clean monoclinic ZrO2(-111) slab, surface Zr atom (bonded to 6 O, and to C and F of the adsorbate; 1.3 Å below the adsorbate-free surface's top heavy atom) beside intact adsorbed hexafluorobutadiene, coverage 0.75 per nm²
functional: HSE06 ΔSCF on r2SCAN+rVV10 geometries
remark: its lab check passed, but had no case like this; at best metastable, as a reacted form is lower; less sure for a transition metal in a compound
core-level Zr 3d5/2 binding-energy shift (relative to the substrate's own line): -0.29 eV

TiN(111) with a complete NH monolayer at the would-be N positions, Zr atom (in Cl3Zr; bonded to 3 Cl, and to 3 N of the surface) of the adsorbed product of the step N-H* + ZrCl4 → N-ZrCl3* + HCl, coverage 1.08 per nm²
functional: PBEsol ΔSCF on r2SCAN+rVV10 geometries
remark: not checked against measurements; an idealized termination; the product may have lower forms; less sure for a transition metal in a compound
core-level Zr 3d5/2 binding-energy shift (relative to Zr bonded to 4 Cl in gaseous ZrCl4, after adding the adsorbate-free surface's work function): -5.62 eV

hydroxylated monoclinic HfO2(-111) surface (2.3 terminal OH/nm², 2.3 bridging OH/nm²), Zr atom (in C4H13N2OZr; bonded to O and 2 N, and to 2 O of the surface) of the adsorbed product of the step O-Zr(NMe2)3* + H2O → O-Zr(NMe2)2(OH)* + HNMe2 (earlier: Zr(NMe2)4 binds at O-H and loses NMe2 as HNMe2), coverage 0.76 per nm²
functional: PBEsol ΔSCF on r2SCAN+rVV10 geometries
remark: not checked against measurements; the product may have lower forms; less sure for a transition metal in a compound
core-level Zr 3d5/2 binding-energy shift (relative to Zr bonded to 4 N in gaseous Zr(NMe2)4): 0.95 eV

low-cristobalite SiO2 (101) facet terminated by single silanols at 4.9/nm², Zr atom (in C13H17O4Zr; bonded to O and 6 C, and to O of the surface) of the adsorbed product of the step O-Zr(MeCp)2(OMe)* + O3 → O-Zr(MeCp)(OMe)(MeCpO3)* (earlier: Zr(MeCp)2Me(OMe) binds at O-H and loses Me as CH4), coverage 0.61 per nm²
functional: r2SCAN ΔSCF on r2SCAN+rVV10 geometries
remark: not checked against measurements; the product may have lower forms; less sure for a transition metal in a compound
core-level Zr 3d5/2 binding-energy shift (relative to Zr bonded to O and 11 C in gaseous Zr(MeCp)2Me(OMe)): 1.38 eV
initial-state part of the Zr 3d5/2 shift (relative to Zr bonded to O and 11 C in gaseous Zr(MeCp)2Me(OMe)): 1.81 eV
final-state (screening) part of the Zr 3d5/2 shift (relative to Zr bonded to O and 11 C in gaseous Zr(MeCp)2Me(OMe)): -0.43 eV